* hafnium platinum silicide HfPtSi2 (Pmn21), neutral vacancy on the Hf sublattice, 32 atoms per supercell: PBEsol density of states within about 0.4 eV of the Fermi level 0.348 states/eV per atom
* intermetallic InGa2Bi3 (P3m1), neutral Li interstitial, 24 atoms per supercell: PBE+D3(BJ) density of states within about 0.4 eV of the Fermi level 0.159 states/eV per atom
* TaMoS2Se2 (R3m): PBE+D3(BJ) (remark: doubtful) density of states within about 0.4 eV of the Fermi level 0.347 states/eV per atom
* intermetallic BaHg (Pm-3m): PBE density of states within about 0.4 eV of the Fermi level 0.791 states/eV per atom
* ordered Sn0.375Si0.125Ge0.5 (P3m1), neutral vacancy on the Ge sublattice (site 3 of 4), 32 atoms per supercell: optB88-vdW density of states within about 0.4 eV of the Fermi level 0.214 states/eV per atom
* yttrium chloride YCl, 2D sheet: PBEsol (remark: doubtful) density of states within about 0.4 eV of the Fermi level 1.063 states/eV per atom
* tantalum niobium nitride TaNbN (P3m1), W replacing Ta, substitution level 1/9: PBEsol density of states within about 0.4 eV of the Fermi level 0.429 states/eV per atom
* InAs (R-3m), under +0.8% of biaxial strain in the (111) plane: rSCAN density of states within about 0.4 eV of the Fermi level 0.496 states/eV per atom
* güggenite (Cu2MgO3): PBE density of states within about 0.4 eV of the Fermi level 0.375 states/eV per atom, largest spin moment on one atom 0.088 μB; vs expt.: ordered moment 0.32 μB (for Cu, very low temperature)
* intermetallic WAl4 (P1), Cd replacing Al (site 7 of 7), substitution level 1/24: PBE density of states within about 0.4 eV of the Fermi level 0.324 states/eV per atom
* titanium selenide TiSe2, Sc replacing Ti in a sheet, doped with 14.3% scandium: GFN1-xTB (tight binding) density of states within about 0.4 eV of the Fermi level 0.904 states/eV per atom
* zirconium molybdenum sulfide ZrMoS4 (P-6m2), I replacing S (next to 3 Zr), biaxial ε∥ = -1.6% on (0001), doping level 1/16: LDA density of states within about 0.4 eV of the Fermi level 0.248 states/eV per atom
* Pt3S2Se4 (P3m1): r2SCAN+D3(BJ) density of states within about 0.4 eV of the Fermi level 0.136 states/eV per atom
* intermetallic TiTa2Al9 (C2/m): PBE density of states within about 0.4 eV of the Fermi level 0.260 states/eV per atom
* Mo3NbV2S12, sheet: LDA (remark: doubtful) density of states within about 0.4 eV of the Fermi level 0.483 states/eV per atom
* Sn2Ge3Si7 (P3m1), neutral Ge-on-Si antisite (site 7 of 7), 36-atom cell: PBEsol density of states within about 0.4 eV of the Fermi level 0.129 states/eV per atom